Cu1 F2 Hf1 (space group P1, #1) | r²SCAN (remark: the magnetic order is undecided) | magnetic moment 0.05 Bohr magnetons per atom
GeWO4 (space group Pnna) | r²SCAN | calculated VBM–CBM gap 1.61 eV
Co1 F6 Ru1 (space group P-1, #2) | r2SCAN+U+rVV10 | magnetic moment 0.00 Bohr magnetons per atom
Al7 Cu6 Ni1 Te14 (space group P-4m2, #115) | r²SCAN | calculated VBM–CBM gap 0.00 eV
Cu1 Mg2 Sn1 (space group F-43m, #216) | r2SCAN+rVV10 | mean atomic volume 18.9 A^3/atom
Se5 Sr2 Y2 (space group Pnma, #62) | r2SCAN+rVV10 | mean atomic volume 28.4 A^3/atom
Ba3 P4 Sc2 (space group C2/c, #15) | r²SCAN | calculated smallest direct gap 1.55 eV
Mn3 P4 Pd1 (space group P21/m, #11) | r²SCAN | bulk modulus B0 117 GPa